First-principles data

transition-state theory on RPBE//r2SCAN+rVV10 predicts that the reaction NH3(g) + C2H5* → NH2* + C2H6(g) (exchange with a surface group; the molecule's H atom bonds to the surface group's C atom, and the rest of the molecule stays on the surface) at a surface Al atom on otherwise H-terminated AlN(0001) (θ(H) = 3/4, H adsorbed on a neighbouring Al atom, in-plane cell area 1.00 nm²) (remark: not checked against measurements; a higher saddle may lie on the way; the barrier may be largely the molecule's release from another site) has a log10 of the rate constant in s⁻¹ from the adsorbed state at 1100 °C of 9.0, a log10 of the rate constant in s⁻¹ from the adsorbed state at 1350 °C of 9.7 and a log10 of the rate constant in s⁻¹ from the adsorbed state at 1600 °C of 10.1. transition-state theory on HSE06-D3(BJ)//r2SCAN+rVV10 gives the reaction N-H* + FeCp2 → N-Fe(C5H5)* + CpH (first ligand exchange) on β-Si₃N₄(0001) surface with 6.0 NH₂/nm² and 6.0 NH/nm² (1.50 nm² surface cell) (remark: r2SCAN+rVV10 missed its lab check on barriers; a spin crossing wasn't calculated; its electronic state is in doubt) a log10 of the rate constant in s⁻¹ from the adsorbed state at 100 °C of -19.7, a log10 of the rate constant in s⁻¹ from the adsorbed state at 200 °C of -12.6, a log10 of the rate constant in s⁻¹ from the adsorbed state at 300 °C of -8.0 and a log10 of the rate constant in s⁻¹ from the adsorbed state at 400 °C of -4.8. transition-state theory on r2SCAN+rVV10 predicts that the ligand transfer F* + Al(C2H5)3 → C2H5* + AlF(C2H5)2, which hands C2H5 to a top Si atom (originally bonded to 3 O and 1 F) on a-SiO₂ surface, F surface density 4.1 nm⁻² (1.45 nm² surface cell) (remark: this method missed its lab check on barriers; a higher saddle may lie on the way; one patch of a glass that a learned potential made; the surface is metastable, as it has a lower form) has a log10 of the rate constant (s⁻¹) from the adsorbed state at 150 °C of 1.4, a log10 of the rate constant (s⁻¹) from the adsorbed state at 250 °C of 3.4 and a log10 of the rate constant (s⁻¹) from the adsorbed state at 350 °C of 4.7. transition-state theory on r2SCAN+rVV10 gives the reaction O-H* + O-Ti(OiPr)3* → (O)2Ti(OiPr)2* + iPrOH (later ligand exchange; following O-H* + Ti(OiPr)4 → O-Ti(OiPr)3* + iPrOH; the grafted Ti is bonded to two O and one OH of the surface) on amorphous Ta₂O₅ with 4.7 OH/nm² (1.27 nm² surface cell) (remark: this method missed its lab check on barriers; one patch of a glass that a learned potential made; the products lie above the transition state) a log10 k (s⁻¹) for barrier crossing from the initial state of the path, 100 °C of 11.3, a log10 k (s⁻¹) for barrier crossing from the initial state of the path, 200 °C of 11.5, a log10 k (s⁻¹) for barrier crossing from the initial state of the path, 300 °C of 11.7 and a log10 k (s⁻¹) for barrier crossing from the initial state of the path, 400 °C of 11.8.